{"compound": "LiH2PO2", "space_group": "C2/m, monoclinic", "system": "p-type conduction", "method": "HSE06 with spin–orbit coupling", "S (300 K, doping 1e+18 cm⁻³) [μV/K]": 719, "S (300 K, doping 1e+19 cm⁻³) [μV/K]": 520, "S (300 K, doping 1e+20 cm⁻³) [μV/K]": 324, "S (300 K, doping 1e+21 cm⁻³) [μV/K]": 144}
{"compound": "YbRh2Ge2", "space_group": "I4/mmm, tetragonal", "method": "r²SCAN", "volume [Å³/atom]": 17.5}
{"compound": "MgSe2O5", "space_group": "Pbcn, orthorhombic", "method": "r²SCAN", "average phonon frequency of the Mg atoms [cm^-1]": 300, "average phonon frequency of the Se atoms [cm^-1]": 253, "average phonon frequency of the O atoms [cm^-1]": 431}
{"compound": "La2ZnS4", "space_group": "Pnma, orthorhombic", "method": "r²SCAN+rVV10", "average phonon frequency of the La atoms [cm^-1]": 105, "average phonon frequency of the Zn atoms [cm^-1]": 142, "average phonon frequency of the S atoms [cm^-1]": 218}
{"compound": "Mg6ZnMnO8", "space_group": "P4/mmm, tetragonal", "system": "for T = 600 K", "method": "r²SCAN+U", "phonon thermal conductivity in the a direction inside one 100 nm grain [W m⁻¹ K⁻¹]": 5.8, "lattice contribution to the thermal conductivity along b within one grain of size 100 nm [W m⁻¹ K⁻¹]": 5.8, "grain-interior phonon thermal conductivity parallel to c at 100 nm grain size [W m⁻¹ K⁻¹]": 5.4}
{"compound": "CuRuF6", "space_group": "P-1, triclinic", "system": "for T = 600 K", "method": "r²SCAN", "frequency at which the normalised accumulated lattice thermal conductivity for 100 nm crystallites reaches 50% [cm^-1]": 66, "frequency at which the normalised accumulated lattice thermal conductivity for 100 nm crystallites reaches 90% [cm^-1]": 258}
{"compound": "MgCr2Te4", "space_group": "Fd-3m, cubic", "method": "r²SCAN+rVV10", "rms atomic displacement of magnesium per Cartesian direction at 0 K [angstrom]": 0.059, "rms atomic displacement of chromium per Cartesian direction at 0 K [angstrom]": 0.044, "rms atomic displacement of tellurium per Cartesian direction at 0 K [angstrom]": 0.039}
{"compound": "CoGaCr4S8", "space_group": "F-43m", "method": "r²SCAN and PBEsol+U", "static dielectric constant": 15.2}
{"compound": "Ca2GeO4", "space_group": "Fddd, orthorhombic", "system": "for T = 600 K", "method": "r²SCAN", "3rd-order/2nd-order force ratio in percent for thermal displacements with classical statistics": 23, "Γ_4ph as a percentage of Γ_total for heat-carrying phonons": 9, "coherence contribution to lattice thermal conductivity in percent": 18}
{"compound": "CsAlH4", "space_group": "Pnma", "method": "r²SCAN", "phonon free energy at 50 K [meV per atom]": 125, "phonon free energy at 100 K [meV per atom]": 121, "phonon free energy at 200 K [meV per atom]": 107, "phonon free energy at 298 K [meV per atom]": 87, "phonon free energy at 600 K [meV per atom]": -2, "phonon free energy at 1000 K [meV per atom]": -165}
{"compound": "Sr5Sn2P6", "space_group": "Pbam", "method": "r²SCAN+rVV10 and r²SCAN", "mean energy of the longitudinal polar phonons [meV]": 31}
{"compound": "AlCrTiO6", "space_group": "P42nm, tetragonal", "method": "r²SCAN+U", "remark": "has imaginary modes; may be too low, without LO-TO splitting", "upper limit of the phonon spectrum [cm^-1]": 821}
{"compound": "Pd5Se4", "space_group": "P21/c", "method": "PBEsol", "ħω_max [meV]": 31}
{"compound": "PrPtAl", "space_group": "Pnma, orthorhombic", "method": "r²SCAN", "percent change in lattice parameter a per 1% change in volume": 0.31, "axial strain ε_b (%) at a volume strain of 1%": 0.33, "Δc/c_0 in percent at a ΔV/V_0 of 1%": 0.36}
{"compound": "Ca2In2O5", "space_group": "Ima2, orthorhombic", "method": "r²SCAN with spin–orbit coupling", "900 K conductivity-to-relaxation-time ratio (undoped) [×10¹⁸ per Ω m s]": 0.00051}
{"compound": "wurtzite InAs", "method": "r²SCAN with spin–orbit coupling", "remark": "The undoped crystal's own electrons and holes change the coefficient by 10 μV/K or more up to 10¹⁸ per cm³ at 300 K, up to 10¹⁹ at 600 K and up to 10¹⁹ at 900 K, and the second set's often at heavier doping and lower temperature too. Those values, of which some even have their sign reversed, hang on the gap, and on giving electrons and holes the same relaxation time. r2SCAN usually makes a gap too narrow. HSE06 gives these bands a gap of 0.36 eV", "intrinsic a-axis conductivity normalised by the relaxation time τ at room temperature [×10¹⁸ per Ω m s]": 0.093, "intrinsic a-axis conductivity normalised by the relaxation time τ at 600 K [×10¹⁸ per Ω m s]": 0.56, "intrinsic a-axis conductivity normalised by the relaxation time τ at 900 K [×10¹⁸ per Ω m s]": 1.3, "intrinsic σ/τ along c at room temperature [×10¹⁸ per Ω m s]": 0.083, "intrinsic σ/τ along c at 600 K [×10¹⁸ per Ω m s]": 0.54, "intrinsic σ/τ along c at 900 K [×10¹⁸ per Ω m s]": 1.3}
{"compound": "Ba4Hf3O10", "space_group": "I4/mmm, tetragonal", "system": "electrons as charge carriers", "method": "r²SCAN with spin–orbit coupling", "maximum S²σ/τ at room temperature [×10¹⁰ W/(m K² s)]": 11, "maximum S²σ/τ at 600 K [×10¹⁰ W/(m K² s)]": 26, "maximum S²σ/τ at 900 K [×10¹⁰ W/(m K² s)]": 42}
{"compound": "Zr2FePtSb2", "space_group": "I-42d, tetragonal", "system": "for T = 600 K", "method": "r²SCAN", "phonon thermal conductivity along the a axis [W m⁻¹ K⁻¹]": 4.8, "lattice thermal conductivity along [010] [W m⁻¹ K⁻¹]": 4.8, "lattice thermal conductivity along [001] [W m⁻¹ K⁻¹]": 4.6}
{"compound": "LaSbO4", "space_group": "C2/c, monoclinic", "system": "for T = 300 K", "method": "r²SCAN", "frequency at which the normalised accumulated lattice thermal conductivity for 100 nm crystallites reaches 50% [cm^-1]": 82, "frequency at which the normalised accumulated lattice thermal conductivity for 100 nm crystallites reaches 90% [cm^-1]": 290}
{"compound": "Ag5BiSe4", "space_group": "Immm", "system": "holes", "method": "HSE06 with spin–orbit coupling", "S (600 K, doping 1e+18 cm⁻³) [μV/K]": 162, "S (600 K, doping 1e+19 cm⁻³) [μV/K]": 399, "S (600 K, doping 1e+20 cm⁻³) [μV/K]": 235, "S (600 K, doping 1e+21 cm⁻³) [μV/K]": 55}
{"compound": "Fe2P-type Pt2Ge", "space_group": "P-62m", "method": "r²SCAN with spin–orbit coupling", "remark": "The undoped crystal's own electrons and holes change the coefficient by 10 μV/K or more up to 10²¹ per cm³ at 300 K, up to 10²¹ at 600 K and up to 10²¹ at 900 K, and the second set's often at heavier doping and lower temperature too. Those values hang on the overlap, and on giving electrons and holes the same relaxation time. HSE06 gives these bands no gap", "300 K conductivity-to-relaxation-time ratio (undoped) [×10¹⁸ per Ω m s]": 320, "600 K conductivity-to-relaxation-time ratio (undoped) [×10¹⁸ per Ω m s]": 320, "900 K conductivity-to-relaxation-time ratio (undoped) [×10¹⁸ per Ω m s]": 320}
{"compound": "Y2MgTe4", "space_group": "Fd-3m", "system": "at 300 K", "method": "r²SCAN+rVV10", "lattice component of thermal conductivity (κ_l) [W m⁻¹ K⁻¹]": 3.4, "phonon thermal conductivity of the isotopically pure crystal [W m⁻¹ K⁻¹]": 3.5, "lattice thermal conductivity including grain-boundary scattering (100 nm grains) [W m⁻¹ K⁻¹]": 1.8, "thermal diffusivity of the lattice [mm²/s]": 3.0, "C_V per unit volume [MJ/(m³ K)]": 1.15, "heat-capacity-weighted phonon–phonon linewidth in per cent of frequency": 1.2}
{"compound": "Fe2(C2O4)(HPO4)2·2H2O", "space_group": "P-1", "method": "r²SCAN+U+rVV10", "average on-site force constant of Fe [N/m]": 286, "average on-site force constant of H [N/m]": 243, "average on-site force constant of C [N/m]": 898, "average on-site force constant of P [N/m]": 1015, "average on-site force constant of O [N/m]": 431}
{"compound": "NbFeP", "space_group": "Pnma", "method": "r²SCAN", "free-carrier plasma frequency [eV]": 1.8, "root mean square electron velocity on the Fermi surface [×10⁶ m/s]": 0.25, "electronic density of states N(E_F) for both spin directions [per eV per atom]": 0.25, "electron-phonon coupling parameter λ_ep": 0.14, "electron–phonon transport coupling constant λ_tr": 0.15, "phonon energy ħω where cumulative λ_tr(ω) reaches λ_tr/2 [meV]": 26}